DFT results

HSE06-D3(BJ) on r²SCAN+rVV10 geometries predicts that one O atom on free-standing monolayer h-BN with a Stone-Wales defect (the relaxed defect's two sides differ, and one is called the upper, at the transition state for passing through) (remark: bonds of the sheet break open; the atom heals the defect) has a computed gap between the filled and empty levels at Γ (in a periodic sheet of 72 atoms) of 4.90 eV.